{"compound": "KNbF6", "space_group": "P42/mcm", "method": "DFT (r2SCAN)", "mean Bader basin volume (K) [Å³]": 20.5, "mean Bader basin volume (Nb) [Å³]": 8.5, "mean Bader basin volume (F) [Å³]": 16.9}
{"compound": "YbLuRh4", "space_group": "F-43m", "method": "DFT (r2SCAN)", "mean Bader basin volume (Yb) [Å³]": 14.6, "mean Bader basin volume (Lu) [Å³]": 14.3, "mean Bader basin volume (Rh) [Å³]": 18.5}
{"compound": "FrGa3Cl8", "space_group": "C2/m", "method": "r2SCAN+rVV10", "mean Bader basin volume (Fr) [Å³]": 43.6, "mean Bader basin volume (Ga) [Å³]": 15.8, "mean Bader basin volume (Cl) [Å³]": 33.1}
{"compound": "HfTiMnFe", "space_group": "P4mm", "method": "DFT (r2SCAN)", "mean Bader basin volume (Hf) [Å³]": 15.5, "mean Bader basin volume (Ti) [Å³]": 11.1, "mean Bader basin volume (Mn) [Å³]": 18.3, "mean Bader basin volume (Fe) [Å³]": 17.6}
{"compound": "Mg2Sn9O13", "space_group": "C2/m", "method": "DFT (r2SCAN)", "mean Bader basin volume (Mg) [Å³]": 4.8, "mean Bader basin volume (Sn) [Å³]": 18.9, "mean Bader basin volume (O) [Å³]": 14.1}
{"compound": "CuZnP2O7", "space_group": "P-1", "method": "r2SCAN+U", "mean Bader basin volume (Cu) [Å³]": 9.8, "mean Bader basin volume (Zn) [Å³]": 10.2, "mean Bader basin volume (P) [Å³]": 2.8, "mean Bader basin volume (O) [Å³]": 13.9}
{"compound": "cubic Mn3B7O13I boracite", "method": "r2SCAN+U", "mean Bader basin volume (Mn) [Å³]": 11.1, "mean Bader basin volume (B) [Å³]": 1.2, "mean Bader basin volume (O) [Å³]": 11.9, "mean Bader basin volume (I) [Å³]": 37.1}
{"compound": "Fr2Np3O8(TeO3)2", "space_group": "P-1", "method": "r2SCAN+U", "mean Bader basin volume (Fr) [Å³]": 42.0, "mean Bader basin volume (Np) [Å³]": 14.3, "mean Bader basin volume (Te) [Å³]": 23.4, "mean Bader basin volume (O) [Å³]": 16.5}
{"compound": "LuHCl", "space_group": "R-3m", "method": "r2SCAN+rVV10", "mean Bader basin volume (Lu) [Å³]": 14.7, "mean Bader basin volume (H) [Å³]": 8.2, "mean Bader basin volume (Cl) [Å³]": 27.5}
{"compound": "Sb3TeSe6", "space_group": "P21/m", "method": "r2SCAN+rVV10", "mean Bader basin volume (Sb) [Å³]": 23.9, "mean Bader basin volume (Te) [Å³]": 28.4, "mean Bader basin volume (Se) [Å³]": 32.4}
{"compound": "Ba2MgAg4Ga3", "space_group": "P-4m2", "method": "DFT (r2SCAN)", "mean Bader basin volume (Ba) [Å³]": 27.4, "mean Bader basin volume (Mg) [Å³]": 9.2, "mean Bader basin volume (Ag) [Å³]": 27.4, "mean Bader basin volume (Ga) [Å³]": 22.2}
{"compound": "Hf4AuSi4", "space_group": "C2/m", "method": "DFT (r2SCAN)", "mean Bader basin volume (Hf) [Å³]": 14.6, "mean Bader basin volume (Au) [Å³]": 21.8, "mean Bader basin volume (Si) [Å³]": 18.2}
{"compound": "FePd4Cu5", "space_group": "P4/mmm", "method": "DFT (r2SCAN)", "mean Bader basin volume (Fe) [Å³]": 11.1, "mean Bader basin volume (Pd) [Å³]": 15.7, "mean Bader basin volume (Cu) [Å³]": 11.2}
{"compound": "ZrMn2", "space_group": "R-3m", "method": "DFT (r2SCAN)", "mean Bader basin volume (Zr) [Å³]": 16.2, "mean Bader basin volume (Mn) [Å³]": 16.7}
{"compound": "V2CrRu", "space_group": "P4/mmm", "method": "DFT (r2SCAN)", "mean Bader basin volume (V) [Å³]": 10.3, "mean Bader basin volume (Cr) [Å³]": 12.9, "mean Bader basin volume (Ru) [Å³]": 18.9}
{"compound": "Ca3SnTe4", "space_group": "Cmmm", "method": "r2SCAN+rVV10", "mean Bader basin volume (Ca) [Å³]": 14.9, "mean Bader basin volume (Sn) [Å³]": 25.3, "mean Bader basin volume (Te) [Å³]": 46.9}
{"compound": "Ba3In2Se6", "space_group": "C2/c", "method": "r2SCAN+rVV10", "mean Bader basin volume (Ba) [Å³]": 28.8, "mean Bader basin volume (In) [Å³]": 19.2, "mean Bader basin volume (Se) [Å³]": 37.3}
{"compound": "Y2Au2Al", "space_group": "P4/mbm", "method": "DFT (r2SCAN)", "mean Bader basin volume (Y) [Å³]": 15.4, "mean Bader basin volume (Au) [Å³]": 29.6, "mean Bader basin volume (Al) [Å³]": 22.7}
{"compound": "Ba2Pt3ZnSn4", "space_group": "P-4m2", "method": "DFT (r2SCAN)", "mean Bader basin volume (Ba) [Å³]": 25.8, "mean Bader basin volume (Pt) [Å³]": 27.6, "mean Bader basin volume (Zn) [Å³]": 18.4, "mean Bader basin volume (Sn) [Å³]": 22.9}
{"compound": "Mg2Ti4CN", "space_group": "P-3m1", "method": "DFT (r2SCAN)", "mean Bader basin volume (Mg) [Å³]": 9.8, "mean Bader basin volume (Ti) [Å³]": 17.8, "mean Bader basin volume (C) [Å³]": 17.3, "mean Bader basin volume (N) [Å³]": 12.1}
{"compound": "SrZnAl", "space_group": "C2/m", "method": "DFT (r2SCAN)", "mean Bader basin volume (Sr) [Å³]": 20.4, "mean Bader basin volume (Zn) [Å³]": 27.3, "mean Bader basin volume (Al) [Å³]": 25.5}
{"compound": "LiAg2PuO4", "space_group": "P2/m", "method": "r2SCAN+U", "mean Bader basin volume (Li) [Å³]": 3.2, "mean Bader basin volume (Ag) [Å³]": 20.9, "mean Bader basin volume (Pu) [Å³]": 15.0, "mean Bader basin volume (O) [Å³]": 13.8}
{"compound": "SrPdIn", "space_group": "Pnma", "method": "DFT (r2SCAN)", "mean Bader basin volume (Sr) [Å³]": 19.7, "mean Bader basin volume (Pd) [Å³]": 28.7, "mean Bader basin volume (In) [Å³]": 26.4}
{"compound": "Na2HgPtI6", "space_group": "P1", "method": "r2SCAN+rVV10", "mean Bader basin volume (Na) [Å³]": 10.4, "mean Bader basin volume (Hg) [Å³]": 26.3, "mean Bader basin volume (Pt) [Å³]": 23.0, "mean Bader basin volume (I) [Å³]": 47.9}
{"compound": "LaSb5O12", "space_group": "R-3m", "method": "DFT (r2SCAN)", "mean Bader basin volume (La) [Å³]": 17.3, "mean Bader basin volume (Sb) [Å³]": 14.2, "mean Bader basin volume (O) [Å³]": 13.9}
{"compound": "Ba3Al2Se6", "space_group": "C2/c", "method": "r2SCAN+rVV10", "mean Bader basin volume (Ba) [Å³]": 28.2, "mean Bader basin volume (Al) [Å³]": 5.9, "mean Bader basin volume (Se) [Å³]": 39.0}
{"compound": "Sc4ZrCu", "space_group": "P4/mmm", "method": "DFT (r2SCAN)", "mean Bader basin volume (Sc) [Å³]": 17.2, "mean Bader basin volume (Zr) [Å³]": 36.4, "mean Bader basin volume (Cu) [Å³]": 27.7}
{"compound": "HfTe5", "space_group": "Cmcm", "method": "r2SCAN+rVV10", "mean Bader basin volume (Hf) [Å³]": 14.4, "mean Bader basin volume (Te) [Å³]": 36.9}
{"compound": "Ca5Sn2", "space_group": "Cccm", "method": "DFT (r2SCAN)", "mean Bader basin volume (Ca) [Å³]": 18.1, "mean Bader basin volume (Sn) [Å³]": 61.7}
{"compound": "ordered GeTe0.5Se0.25S0.25", "space_group": "Fmm2", "method": "r2SCAN+rVV10", "mean Bader basin volume (Ge) [Å³]": 19.8, "mean Bader basin volume (Te) [Å³]": 31.6, "mean Bader basin volume (Se) [Å³]": 28.4, "mean Bader basin volume (S) [Å³]": 26.7}
{"compound": "C18H14N4O3", "space_group": "P-1", "method": "r2SCAN+rVV10", "mean Bader basin volume (C) [Å³]": 10.1, "mean Bader basin volume (H) [Å³]": 5.6, "mean Bader basin volume (O) [Å³]": 17.0, "mean Bader basin volume (N) [Å³]": 15.5}
{"compound": "Tl3La2MnS6", "space_group": "C2/m", "method": "r2SCAN+rVV10", "mean Bader basin volume (Tl) [Å³]": 29.9, "mean Bader basin volume (La) [Å³]": 21.2, "mean Bader basin volume (Mn) [Å³]": 11.2, "mean Bader basin volume (S) [Å³]": 28.4}